First-principles data

Task: estimate the DFT-HSE06 result for a neutral Zn-on-Ga antisite in SrCa₂Zn₂Ga₂ [R-3m] (28-atom host supercell, chemical potentials taken from the elemental phases) (remark: doubtful: it includes the strain energy of another functional's geometry).
Answer: defect formation energy 0.73 eV

Task: estimate the PET-MAD-S 1.6 (machine-learned potential) result for the neutral Nb vacancy (next to 4 Cr and 4 Nb) in Nb₃Cr [Fm-3m] (Nb-rich case, periodic cell with 32 atoms).
Answer: defect formation energy 3.24 eV